Within DLPNO-CCSD(T)/CBS//B3LYP-D4 plus ωB97M-V/SMD solvation, the conversion of H3PO4 and GeF(OH)2(OSiH3) to P(O)(OH)2(OGeF(OH)2) and SiH3(OH) in aqueous medium (undissociated molecules at 1 mol/L in pure water, no explicit solvent) (remark: checked against only a few measurements) is found to have a free-energy change ΔG from reactants to products at 25 °C of 8.2 kJ mol⁻¹.
A nitrogen–boron divacancy in BN (F-43m, No. 216) (charge +1, spin 1/2, about Cs symmetry) was studied in HSE06, where its sum of B atomic spin populations equals -0.02 electrons and its sum of N atomic spin populations equals 1.02 electrons.
the gas-phase ion-pair formation e⁻ + WCl5(SMe) → WCl4(SMe)⁺ + Cl⁻ + e⁻ was studied in ωB97M-V//ωB97X-D3(BJ) (remark: not checked against measurements), where its 0 K thermochemical threshold energy equals 6.47 eV.
Al on In's site next to interstitial H in bixbyite In2O3 (Ia-3) (charge +1, C1 symmetry, local vibrational mode: the highest of 4, mainly a stretch of O-H) was studied in RPBE at r2SCAN's lattice (remark: rough, as the stretch pulls hard on its neighbours), where its harmonic frequency equals 3311 cm^-1.
An O atom (neighbours Ga at 1.81 Å (which has 4 O), Ga at 1.84 Å (4 O), In at 2.45 Å (5 O); 2.97 Å from the defect) at an O vacancy (charge +1; the missing O was bonded to 2 In and 2 Ga; nearest metals In at 2.0 Å, In at 2.4 Å, Ga at 2.4 Å, Ga at 2.7 Å and Zn at 3.1 Å) in amorphous In-Ga-Zn-O (In:Ga:Zn = 2:3:1) was studied in LAK on r2SCAN geometries (remark: not checked against measurements; a learned potential made the glass; it may ionize in a larger cell; this form is never the stable one in HSE06), where its isotropic hyperfine interaction constant of the ¹⁷O nucleus equals -52.6 MHz, its ¹⁷O hyperfine principal value (smallest in magnitude) equals -45.1 MHz, its intermediate-magnitude principal value of the ¹⁷O hyperfine tensor equals -45.3 MHz and its largest-magnitude principal component of the oxygen-17 hyperfine interaction equals -67.3 MHz.
a silicon dangling bond with three silicon back bonds near the interface of HfO2 on SiO2/Si(001) (0.7 Å into the Si from interface 4, the lower (001) face of Si against SiO2) was studied in TASK (remark: one site in one model; the same calculation in HSE06 failed its lab check), where its (0/-1) charge transition level above the Si VBM equals 0.64 eV.
An O vacancy holding one H (charge 0; as H on metal; the missing O was bonded to 3 Ga; nearest metals Ga at 1.9 Å, Ga at 2.0 Å, Ga at 2.4 Å, Ga at 3.4 Å and Ga at 3.6 Å) in amorphous Ga2O3 was studied in HSE06 on r2SCAN geometries (remark: not checked against measurements; a learned potential made the glass; it may ionize in a larger cell; this form is never the stable one in HSE06), where its standard deviation of the full EPR spectrum due to In, Ga and H hyperfine splittings equals 191.5 mT, its root-mean-square width of the entire electron spin resonance spectrum arising from indium, gallium and hydrogen hyperfine interactions (neglecting the nucleus that broadens it most) equals 50.0 mT and its fractional spin participation ratio in a supercell of approximately 180 atoms equals 0.024.
Within B3LYP-D4/C-PCM with no outer waters, [Ni(C2H4NO2)(H2O)4]⁺ dissolved in water (octahedral, triplet, ligand bound by 1 amine N and 1 carboxyl O; ligand, in any protonation state: glycinate) is found to have a highest vibrational wavenumber in the harmonic approximation of 3826 cm^-1.